Calculated properties

Formula; Symmetry; Case; Functional; Remark; ΔE vs. P31m order [meV/atom]
AlCu3Ga2Te6; No. 8; Cm site ordering, fraction of unlike pairs = 40%; r²SCAN+D3(BJ)-ATM; doubtful: it includes the strain energy of another functional's geometry; -14.58